First-principles data

[PET-OMAD-S (machine-learned potential)] ordered Hf0.25Ti0.25Zr0.5O2 [P-42m], -1% [001] uniaxial strain: elastic strain energy = 0.992 meV per atom, uniaxial tensile stress (negative in compression) = -3.038 GPa
[DFT-LDA] AuPdAl2 [Fm-3m]: lowest zone-center optical phonon frequency (negative if imaginary) = 89.04 cm^-1
[GGA-PBEsol] CoNiGeSi [P4mm], +3% biaxial strain in the (100) plane: unit cell dimension c = 4.922 angstrom, ρ = 7.556 g/cm^3, average distance from each atom to its closest neighbor = 2.370 angstrom, shortest Co–neighbor distance in the first coordination shell = 2.352 angstrom, distance from cobalt to the furthest atom in its first coordination sphere = 2.722 angstrom, strain along the (100) plane normal = -4.929 %
[GGA-PBEsol] TiPbS4 [Cmmm]: formation enthalpy = -0.52 eV per atom
[MACE-MPA-0 (machine-learned potential)] Y2InGaO6 [R3], on the lattice of Sc2InGaO6: lowest zone-center optical phonon frequency (negative if imaginary) = 151.9 cm^-1
[PBE+D3(BJ)] ordered AlSe0.5S0.5 [R3m]: formation enthalpy = -0.78 eV per atom
[GGA-PBE] ordered Ta0.5Nb0.5Al5 [P312], (0001) biaxial strain, ε = +0.75%: elastic strain energy = 0.683 meV per atom, average of the two in-plane principal stresses (tension taken as positive) = 1.129 GPa
[GGA-PBEsol] MoW2Si6 [C222], (001) plane strained biaxially by +1%, remaining dimensions unchanged: average distance from each atom to its closest neighbor = 2.562 angstrom, shortest W–neighbor distance in the first coordination shell = 2.577 angstrom, distance from tungsten to the furthest atom in its first coordination sphere = 2.687 angstrom